Simulation summary

Formula & Space group & Case & Theory & Remark & Result \\
\hline
4H-carborundum & - & carbon vacancy, 4H polytype, charge -1, spin 1/2, on the quasi-cubic site of C, about Cs symmetry, nucleus: C with 4 Si at 1.86 to 1.89 Å, 3.73 Å from the atom with the most spin, mean of 2 alike & r2SCAN on HSE06 geometries & - & net unpaired spin inside the atomic Voronoi polyhedron 0.010 electrons \\
monoclinic hafnium dioxide & P2$_{1}$/c & lanthanum on the hafnium site, charge 0, spin 1/2, about C1 symmetry, nucleus: La with 7 O at 2.24 to 2.44 Å, part of the defect, 2.36 Å from the atom with the most spin & HSE06 & - & net unpaired spin inside the atomic Voronoi polyhedron 0.024 electrons; atomic s spin population ρ$_{s}$ (PAW sphere) 0.003 electrons; net p-electron spin within the atom's projector augmented-wave sphere 0.016 electrons; N$_{d}$↑ − N$_{d}$↓ in the atom's PAW sphere 0.003 electrons; f-electron spin density integrated over the atomic PAW sphere 0.003 electrons \\
c-elemental silicon & - & gold interstitial, charge 0, spin 1/2, about Td symmetry, nucleus: Si with 4 Si at 2.34 to 2.35 Å, 4.83 Å from the atom with the most spin, mean of 4 alike & r2SCAN on HSE06 geometries & this charge is never the stable one; probably depends on the cell's size & net unpaired spin inside the atomic Voronoi polyhedron 0.039 electrons \\
alpha-quartz SiO2 & P3221 & Sc on Si's site, charge +1, spin 1, about C1 symmetry, nucleus: Si with 4 O at 1.59 to 1.67 Å, 3.96 Å from the atom with the most spin & r2SCAN on HSE06 geometries & a lower, rearranged state exists & net unpaired spin inside the atomic Voronoi polyhedron -0.011 electrons \\
beta-trisilicon tetranitride & - & tantalum on the silicon site, charge 0, spin 1/2, about Cs symmetry, nucleus: Si with 4 N at 1.69 to 1.77 Å, 2.97 Å from the atom with the most spin & DD-PBE0 on HSE06 geometries & - & net unpaired spin inside the atomic Voronoi polyhedron 0.011 electrons \\